Computed values

crystal; system; functional; remark; result
amorphous In-Zn oxide (In:Zn = 2:1); "In atom (bonded to 5 O; to 6 O without the defect; 2.06 Å from the defect) at an O vacancy (charge 0; the missing O was bonded to 3 In; nearest metals In at 1.6 Å, In at 2.0 Å, In at 2.1 Å, Zn at 3.6 Å and Zn at 3.6 Å)"; LAK on r²SCAN geometries; "such values missed their lab check, which had only other elements; a learned potential made the glass"; nuclear quadrupole interaction constant C_Q(¹¹⁵In) -185 MHz
amorphous SiO2 with 4.1 OH per nm²; band of the symmetric C-H stretch of CH2 bonded to C and N (one mode per cell) at the reacting site after the step O-H* + (O)2Hf(NEtMe)2* → (O)3Hf(NEtMe)* + HNEtMe (earlier: Hf(NEtMe)4 binds at O-H and loses NEtMe as HNEtMe, then the grafted group loses NEtMe as HNEtMe to another O-H), 1.5 nm² cell; r²SCAN+rVV10; "such values missed their lab check in r2SCAN+rVV10; one small patch, and a learned potential made the glass; the product may have lower forms"; "harmonic frequency ω 2968 cm^-1; Morse-corrected vibrational frequency 2832 cm^-1; vibrational wavenumber in the harmonic approximation with hydrogen exchanged for deuterium 2162 cm^-1"
substitutional H at a site 4.4 Å below the Ru(10-11) surface; H sitting off-center within the vacancy, E_f of the vacancy included; rev-vdW-DF2; -; "perpendicular height of hydrogen measured from the outermost atoms of the clean surface -3.82 angstrom; H off-centering distance 1.13 angstrom; nearest-neighbor H–Ru distance 1.85 angstrom; q_Bader(H) -0.13 e; maximal displacement magnitude among host atoms 0.05 angstrom"
amorphous ternary oxide containing gallium and zinc in a mole ratio of 5 to 1; "O atom (bonded to 2 Ga and 1 Zn; 2.49 Å from the defect) at an O vacancy holding two H (charge 0; as two H on metals; the missing O was bonded to 3 Ga; nearest metals Ga at 1.7 Å, Ga at 1.9 Å, Ga at 2.3 Å, Ga at 3.3 Å and Ga at 3.4 Å)"; LAK on r²SCAN geometries; "such values missed their lab check; a learned potential made the glass"; ¹⁷O QCC (C_Q) 5.68 MHz